Task: estimate the HSE06 hybrid DFT result for iron at an interstitial site in diamond-cubic Ge (at the measured lattice, charge +1, spin 3/2, about C3v symmetry, nucleus: Ge with 4 Ge at 2.45 to 2.53 Å and 1 Fe at 2.79 Å, 2.79 Å from the atom with the most spin, mean of 3 alike) (remark: the isotropic part lacks core polarization).
Answer: smallest-magnitude principal value of the ⁷³Ge hyperfine tensor -3.18 MHz, ⁷³Ge principal hyperfine coupling constant of intermediate magnitude -3.49 MHz and principal ⁷³Ge HFCC of greatest magnitude -4.59 MHz

Task: estimate the HSE06 hybrid DFT result for a pair made of a nitrogen substitutional on oxygen and a nitrogen substitutional on oxygen in alpha-quartz GeO2 (charge -1, spin 1/2, about C1 symmetry, nucleus: Ge with 3 O at 1.74 to 1.77 Å and 1 N at 1.81 Å, 1.81 Å from the atom with the most spin) (remark: this charge is never the stable one; the isotropic part lacks core polarization).
Answer: smallest-magnitude principal value of the ⁷³Ge hyperfine tensor 21.1 MHz, ⁷³Ge principal hyperfine coupling constant of intermediate magnitude 22.2 MHz and principal ⁷³Ge HFCC of greatest magnitude 23.3 MHz